DFT results

When a surface Hf atom (bonded to 3 O and 5 F, and to N of the adsorbate; 1.6 Å below the adsorbate-free surface's top heavy atom) beside intact adsorbed Hf(NMe2)4 on fluorinated monoclinic HfO2(-111), with 18.3 F per nm² (coverage 0.76 per nm²) is calculated with HSE06 ΔSCF on r²SCAN+rVV10 geometries (remark: its lab check passed, but had no case like this; the surface is metastable, as it has a lower form; a bond of the surface opens; less sure for a transition metal in a compound), the core-level Hf 4f7/2 binding-energy shift (relative to the substrate's own line) is 1.39 eV.
When a Hf atom (in Br2Hf; bonded to 2 Br, and to 2 O of the surface) of the adsorbed product of the step O-H* + O-HfBr3* → (O)2HfBr2* + HBr (earlier: HfBr4 binds at O-H and loses Br as HBr) on amorphous SiO2 with 4.1 OH per nm² (coverage 0.69 per nm²) is calculated with r²SCAN ΔSCF on r²SCAN+rVV10 geometries (remark: not checked against measurements; one small patch, and a learned potential made the glass; the surface is metastable, as it has a lower form; the product may have lower forms; less sure for a transition metal in a compound), the core-level Hf 4f7/2 binding-energy shift (relative to Hf bonded to 4 Br in gaseous HfBr4) is -0.71 eV, the initial-state part of the Hf 4f7/2 shift (relative to Hf bonded to 4 Br in gaseous HfBr4) is -0.49 eV and the final-state (screening) part of the Hf 4f7/2 shift (relative to Hf bonded to 4 Br in gaseous HfBr4) is -0.22 eV.
When a Hf atom (in C6H18HfN3; bonded to 3 N, and to O of the surface) of the adsorbed product of the step O-H* + Hf(NMe2)4 → O-Hf(NMe2)3* + HNMe2 on Si3N4(0001) (β phase, OH: 6.0 nm⁻², NH: 6.0 nm⁻²) (0.67 nm⁻² coverage) is calculated with r²SCAN ΔSCF on r²SCAN+rVV10 geometries (remark: not checked against measurements; the surface is metastable, as it has a lower form; the product may have lower forms; less sure for a transition metal in a compound), the core-level Hf 4f7/2 binding-energy shift (relative to Hf bonded to 4 N in gaseous Hf(NMe2)4) is 0.61 eV, the initial-state part of the Hf 4f7/2 shift (relative to Hf bonded to 4 N in gaseous Hf(NMe2)4) is 1.24 eV and the final-state (screening) part of the Hf 4f7/2 shift (relative to Hf bonded to 4 N in gaseous Hf(NMe2)4) is -0.63 eV.